First-principles data

Within HSE06 (partly with r2SCAN force constants) + T-matrix and Boltzmann transport, yttrium substituting for silicon in 3C-carborundum (F-43m) (charge state -1, free-carrier scattering neglected, defect concentration 1 × 10²⁰ cm⁻³) (remark: the same calculation in r2SCAN missed its lab check on dopants that give free carriers; the defect's scattering is probably a little low; from a small supercell, whose images affect the defect strongly) is found to have a mean phonon-defect scattering rate from the force-constant change alone (2 THz) of 0.45 ns⁻¹, a mean phonon-defect scattering rate from the force-constant change alone (3 THz) of 2.9 ns⁻¹, a mean phonon-defect scattering rate from the force-constant change alone (4 THz) of 15 ns⁻¹, a mean phonon-defect scattering rate from the force-constant change alone (6 THz) of 300 ns⁻¹, a mean phonon-defect scattering rate from the force-constant change alone (8 THz) of 150 ns⁻¹ and a mean phonon-defect scattering rate from the force-constant change alone (12 THz) of 43 ns⁻¹.
Within PBEsol (partly with r2SCAN force constants) + T-matrix and Boltzmann transport, Pb on Al's site in α-Al2O3 (R-3c) (charge +1, no free-carrier scattering, 1e20 defects/cm³) (remark: the same calculation in r2SCAN missed its lab check on dopants that give free carriers; the defect's scattering is probably a little low) is found to have a mean phonon-defect scattering rate from the force-constant change alone (2 THz) of 0.30 ns⁻¹, a mean phonon-defect scattering rate from the force-constant change alone (3 THz) of 1.7 ns⁻¹, a mean phonon-defect scattering rate from the force-constant change alone (4 THz) of 6.4 ns⁻¹, a mean phonon-defect scattering rate from the force-constant change alone (6 THz) of 70 ns⁻¹, a mean phonon-defect scattering rate from the force-constant change alone (8 THz) of 100 ns⁻¹ and a mean phonon-defect scattering rate from the force-constant change alone (12 THz) of 130 ns⁻¹.
Within HSE06 (partly with r2SCAN force constants) + T-matrix and Boltzmann transport, cobalt substituting for aluminum in zinc-blende aluminium phosphide (F-43m) (charge state -1, 3 unpaired electrons, free-carrier scattering neglected, defect concentration 1 × 10²⁰ cm⁻³) (remark: the same calculation in r2SCAN missed its lab check on dopants that give free carriers; the defect's scattering is probably a little low; leaves out scattering by the defect's spin or reorientation) is found to have a mean phonon-defect scattering rate from the force-constant change alone (1 THz) of 0.029 ns⁻¹, a mean phonon-defect scattering rate from the force-constant change alone (1.5 THz) of 0.15 ns⁻¹, a mean phonon-defect scattering rate from the force-constant change alone (2 THz) of 0.50 ns⁻¹, a mean phonon-defect scattering rate from the force-constant change alone (3 THz) of 3.1 ns⁻¹, a mean phonon-defect scattering rate from the force-constant change alone (4 THz) of 9.8 ns⁻¹ and a mean phonon-defect scattering rate from the force-constant change alone (6 THz) of 17 ns⁻¹.
Within PBEsol (partly with r2SCAN force constants) + T-matrix and Boltzmann transport, Be on C's site in C (Fd-3m) (charge -2, no free-carrier scattering, 1e20 defects/cm³) (remark: the same calculation in r2SCAN missed its lab check on dopants that give free carriers; from a small supercell, whose images affect the defect strongly) is found to have a mean phonon-defect scattering rate from the force-constant change alone (4 THz) of 0.060 ns⁻¹, a mean phonon-defect scattering rate from the force-constant change alone (6 THz) of 0.31 ns⁻¹, a mean phonon-defect scattering rate from the force-constant change alone (8 THz) of 1.1 ns⁻¹, a mean phonon-defect scattering rate from the force-constant change alone (12 THz) of 8.2 ns⁻¹, a mean phonon-defect scattering rate from the force-constant change alone (16 THz) of 80 ns⁻¹ and a mean phonon-defect scattering rate from the force-constant change alone (24 THz) of 65 ns⁻¹.